| Formula | Symmetry | Case | Theory | Remark | Result |
|---|---|---|---|---|---|
| HfN | Fm-3m | dissolved Cr, rich limits set by the pure elements or spontaneous vacancies, ignoring other compounds | optB86b-vdW on r2SCAN geometries | the same calculation in r2SCAN missed its lab check | equilibrium activation energy for diffusion by the Hf vacancy mechanism, relative to its most stable site (Hf-rich limit) 4.84 eV; equilibrium Ea for Hf-vacancy-assisted diffusion from the ground-state site, N-rich 3.18 eV |
| HfB2 | P6/mmm, hexagonal | dissolved Mo, Δμi ≤ 0 and vacancy E_f ≥ 0 as the only bounds on the rich limits, no limits from other compounds | r²SCAN | this method missed its lab check; may not be converged with the cell's size; this route is in doubt | equilibrium activation energy for diffusion by the Hf vacancy mechanism, relative to its most stable site (Hf-rich limit) 10.66 eV; equilibrium Ea for Hf-vacancy-assisted diffusion from the ground-state site, B-rich 7.45 eV |